Calculated properties

Formula & Space group & Case & Method & Remark & Result \\
\hline
orthorhombic FeNiB & Fmmm & -1.5% (100) biaxial strain, out-of-plane dimension fixed & PBEsol & - & average DOS within approximately ±0.2 eV of the Fermi level 0.831 states/eV per atom; spin polarization near E$_{F}$ -10.68 %; largest on-site spin moment 1.532 μ_B; strain energy 8.696 meV atom⁻¹; average in-plane stress (tensile positive) -10.14 GPa \\
trigonal Sn$_{2}$S$_{3}$Te & P3m1 & - & SevenNet-0 (machine-learned potential) & doubtful: it includes the strain energy of another functional's geometry & enthalpy of formation -0.3 eV per atom \\
SiBr4 & P21/c & - & rev-vdW-DF2 & - & effective mass of electrons 0.61 m_0 \\
rhombohedral Hf$_{2}$ZrTiN$_{4}$ & R3m & +1.5% [11$\bar{2}$0] uniaxial strain & PBEsol & - & average DOS within approximately ±0.2 eV of the Fermi level 0.317 states/eV per atom; strain energy 2.788 meV atom⁻¹; uniaxial stress (+ tensile, − compressive) 5.529 GPa \\